Calculated properties

Crystal, Symmetry, Method, Remark, Calculated energy gap [eV]
samarium sulfide Sm10S19, P42/n, HSE, 4f levels left out, 1.2
Sr2AgIn12 intermetallic, P4/nbm, r²SCAN, -, 0.0